At the vdW-DF3-opt1 level, ordered Ge0.375Si0.625 (Pmm2, No. 25) shows a calculated minimum vertical band gap of 0.549 eV.
At the HSE06 hybrid DFT level, CsRbWO4 (I-4, No. 82) shows a calculated minimum vertical band gap of 5.704 eV, a G_VRH of 2.79 GPa, a Hill-averaged Young's modulus of 7.88 GPa, a C11 of 22.69 GPa, a C12 of 14.47 GPa and a C13 of 12.97 GPa.
At the r2SCANh level, C6H18F2N2Pd (C2/m, No. 12) shows a calculated minimum vertical band gap of 3.699 eV.
At the DD-r2SCANH level, CH7N7O4 (Pc, No. 7) (at a pressure of 4.5 GPa) shows a calculated minimum vertical band gap of 5.125 eV.
At the HSE06 hybrid DFT level, Au4AlGa3Te8 (P1, No. 1) shows a calculated minimum vertical band gap of 1.828 eV.
At the DFT (PBEsol) level, Ba2CdBi2 (Cmc21) (remark: doubtful: the gap is so narrow that the bands may be crossed or inverted) shows a calculated minimum vertical band gap of 0.064 eV.
According to GW (G0W0 from r2SCAN), GaAl3P4 (Pmm2) (+1.5% biaxial strain in the (100) plane, other dimensions held) has a calculated minimum vertical band gap of 2.463 eV.
According to DFT-LDA, HgClI (P21/m) (on the lattice of CdClI) has a calculated minimum vertical band gap of 1.246 eV.
According to HSE06 hybrid DFT, SnPb4Se5 (R-3m, No. 166) (+2.4% strain along the [1-100] axis, no transverse cell relaxation) has a calculated minimum vertical band gap of 0.645 eV.
At the DSH level, PbGeAl2F10 (C2, No. 5) (fixed PbGeGa2F10 cell) shows a calculated minimum vertical band gap of 8.695 eV.
At the HSE06@PBE level, BaAl2ZrO6 (P4/mmm, No. 123) shows a calculated minimum vertical band gap of 4.058 eV.
At the r2SCANh level, In2Al2STe3 (P3m1) (+1% biaxial strain in the (0001) plane) shows a calculated minimum vertical band gap of 1.208 eV.
According to WC, InNbO4 (indium orthoniobate) (P2/c, No. 13) ([100] axis strained uniaxially by +0.8%) has a calculated minimum vertical band gap of 3.242 eV.
At the MS-B86bl level, cadmium tin diphosphide chalcopyrite ((001) biaxial strain, ε = -3%) shows a calculated minimum vertical band gap of 0.773 eV. When unstrained CdSnP2 (chalcopyrite, I-42d) is measured, the band gap is 1.17 eV (298 K, direct).
At the HSE06 hybrid DFT level, Cu2CdSnS4 (copper cadmium tin sulphide) (Pmm2, No. 25) shows a calculated minimum vertical band gap of 0.490 eV. Experiment gives Cu2CdSnS4 (tetragonal, I-42m) a band gap of 1.4 eV.
According to PBE0-1/3, Cd3S2Te (Cm, No. 8) (ε_biax = +4.5% in the (001) plane, all other strains zero) has a calculated minimum vertical band gap of 2.465 eV.